r2SCAN+rVV10 gives Ag2Cu2O2(SeO3) (space group P-1) a calculated density of 6.60 g cm⁻³, an energy relative to the most stable decomposition products of 111 meV per atom and an E_coh per atom of 3.72 eV/atom.
r2SCAN meta-GGA gives Sr3La2Sb4 (space group P4_12_12, tetragonal) a calculated density of 5.39 g cm⁻³, an energy relative to the most stable decomposition products of 32 meV per atom and an E_coh per atom of 3.97 eV/atom.
r2SCAN meta-GGA predicts that NbWMn6 (space group Cm, monoclinic) has a calculated density of 9.33 g cm⁻³, an energy relative to the most stable decomposition products of 111 meV per atom, an E_coh per atom of 4.13 eV/atom and a N(EF) of 0.81 per eV per atom.
r2SCAN meta-GGA predicts that SrZr2NbN5 (space group Pnma, orthorhombic) has a calculated density of 6.06 g cm⁻³ and an E_coh per atom of 6.37 eV/atom.
r2SCAN meta-GGA predicts that ScW2N5 (space group P-3, trigonal) has a calculated density of 6.87 g cm⁻³, an energy relative to the most stable decomposition products of 46 meV per atom, an E_coh per atom of 6.34 eV/atom and a N(EF) of 0.18 per eV per atom.
r2SCAN meta-GGA gives Ni9Ge (space group P4/mmm, tetragonal) a calculated density of 9.30 g cm⁻³, an energy relative to the most stable decomposition products of 6 meV per atom, an E_coh per atom of 4.67 eV/atom and a N(EF) of 0.95 per eV per atom.
r2SCAN meta-GGA predicts that Ti3NbGe2 (space group Pm, monoclinic) has a calculated density of 6.46 g cm⁻³, an energy relative to the most stable decomposition products of -4 meV per atom, an E_coh per atom of 5.37 eV/atom and a N(EF) of 0.31 per eV per atom.
r2SCAN meta-GGA gives MoTc2Ni3Si3 (space group Pnma) a calculated density of 8.32 g cm⁻³, an energy relative to the most stable decomposition products of 49 meV per atom, an E_coh per atom of 5.60 eV/atom and a N(EF) of 0.70 per eV per atom.
r2SCAN meta-GGA gives Sr2LaTaO6 (space group Pc, monoclinic) a calculated density of 6.56 g cm⁻³, an energy relative to the most stable decomposition products of 1 meV per atom and an E_coh per atom of 6.63 eV/atom.
r2SCAN+rVV10 gives BiMoSbSe5 (space group P1, triclinic) a calculated density of 6.22 g cm⁻³, an energy relative to the most stable decomposition products of 61 meV per atom and an E_coh per atom of 3.56 eV/atom.
r2SCAN meta-GGA gives Co2Sn2Ge (space group P-3m1) a calculated density of 6.23 g cm⁻³, an energy relative to the most stable decomposition products of 82 meV per atom, an E_coh per atom of 3.93 eV/atom and a N(EF) of 0.33 per eV per atom.
r2SCAN meta-GGA gives AgZn5C3 (space group Pc, monoclinic) a calculated density of 6.55 g cm⁻³, an energy relative to the most stable decomposition products of 31 meV per atom, an E_coh per atom of 3.66 eV/atom and a N(EF) of 0.13 per eV per atom.
r2SCAN+U gives Cr2VO5 (space group Cc, monoclinic) a calculated density of 4.87 g cm⁻³ and an energy relative to the most stable decomposition products of 21 meV per atom.
r2SCAN+rVV10 gives Cu3VS3 (space group P6_3/mmc, hexagonal) a calculated density of 4.82 g cm⁻³, an energy relative to the most stable decomposition products of 361 meV per atom, an E_coh per atom of 4.10 eV/atom and a N(EF) of 0.41 per eV per atom.
r2SCAN+rVV10 predicts that K2SnS3 (space group Pnma, orthorhombic) has a calculated density of 2.89 g cm⁻³ and an E_coh per atom of 3.50 eV/atom.
r2SCAN+rVV10 predicts that W3S7 (space group P1, triclinic) has a calculated density of 6.65 g cm⁻³, an energy relative to the most stable decomposition products of 7 meV per atom and an E_coh per atom of 5.49 eV/atom.